Computed values

Task: estimate the r2SCAN result for ZrTaBe₄ (No. 216).
Answer: calculated energy gap 0.00 eV